First-principles data

monoclinic TlCa2Cl5 (thallium calcium chloride) (space group P21/c) was studied in DFT-HSE06, where its calculated minimum vertical gap between the valence and conduction bands equals 5.15 eV.